compound & symmetry & functional & remark & energy of mixing from Ta3Ru3GeSi2 and Nb3Ru3GeSi2 in the P-62m structure [meV/atom] \\
\hline
Ru$_3$NbTa$_2$GeSi$_2$ & Amm2, orthorhombic & optB88-vdW & doubtful: it includes the strain energy of another functional's geometry & -1.329 \\